r²SCAN+rVV10 run on hexafluorobutadiene adsorbed on hydroxylated bixbyite In2O3(111), with 3.4 bridging OH per nm², coverage 0.56 × 10¹⁴ cm⁻², molecular state (remark: electrons probably enter the slab's conduction band, so it's sensitive to the cell and method; a lower structure may have been missed; a bond of the surface opens) finished: shortest bond from adsorbate C to surface In = 2.23 Å, shortest bond from adsorbate C to surface O = 1.33 Å, shortest hydrogen bond (O-H···F, from the surface's H to the acceptor) = 2.05 Å, largest change in C-C bond length on adsorption = 0.243 Å, largest change in C-F bond length on adsorption = 0.131 Å